{"formula": "KNaIn2IBr3", "sg": "Pm, no. 6", "xc": "PBEsol", "average electron effective mass [m_e]": 0.36}
{"formula": "YAlCO", "sg": "R-3m, no. 166", "xc": "SOGGA", "average electron effective mass [m_e]": 0.36}
{"formula": "SrPb3S4", "sg": "Pm-3m, no. 221", "xc": "r2SCAN", "average electron effective mass [m_e]": 0.18}
{"formula": "In2Si2S3O3", "sg": "P1, no. 1", "xc": "optB88-vdW", "average electron effective mass [m_e]": 0.54}
{"formula": "SrMg5Sb4", "sg": "P-3m1, no. 164", "xc": "r2SCAN", "average electron effective mass [m_e]": 0.34}
{"formula": "Rb4AgH5", "sg": "R-3m, no. 166", "xc": "HSE06", "average electron effective mass [m_e]": 0.58}
{"formula": "KLi2F3", "sg": "Immm", "xc": "AM05", "average electron effective mass [m_e]": 0.65}
{"formula": "Ge3SnO6", "sg": "R-3, no. 148", "xc": "v2-sregTM", "average electron effective mass [m_e]": 0.68}
{"formula": "AgCuZnSiTeSe3", "sg": "P1, no. 1", "xc": "PBEsol", "average electron effective mass [m_e]": 0.08}
{"formula": "MgTl2SiSe4", "sg": "I-42m, no. 121", "xc": "SCAN+rVV10", "average electron effective mass [m_e]": 0.30}
{"formula": "Ti2Si5C7", "sg": "R3m", "xc": "r2SCAN+SOC", "average electron effective mass [m_e]": 0.50}
{"formula": "Cu2In2SeSTe2", "sg": "C2, no. 5", "xc": "r2SCAN", "remark": "doubtful: the gap is so narrow that the bands may be inverted", "average electron effective mass [m_e]": 0.04}
{"formula": "In2Ga2AlAs4P", "sg": "Cm", "xc": "PBEsol", "average electron effective mass [m_e]": 0.04}
{"formula": "MgSiPSb", "sg": "Cc", "xc": "PBEsol", "average electron effective mass [m_e]": 0.34}
{"formula": "Pb3Bi2Se6", "sg": "R-3m, no. 166", "xc": "mTASK", "average electron effective mass [m_e]": 0.26}
{"formula": "Ba2AgAuO4", "sg": "C2/m, no. 12", "xc": "OFR2", "average electron effective mass [m_e]": 0.65}